Simulation summary

## reaction Ru(PhEt)(chd)* → Ru(cyclo[CH2CHCHCHCHCH])(PhEt)* + H* on Ru(0001) precovered with 3.8 NH per nm², 1.59 nm² cell, PhEt: ethylbenzene, chd: 1,3-cyclohexadiene
rev-vdW-DF2 results
remark: this method missed its lab check on clean surfaces' barriers
energy barrier for the surface reaction from the adsorbed initial state: 1.08 eV
transition-state destabilisation relative to the clean surface, both energies referenced to the gas (positive = less stable): 0.54 eV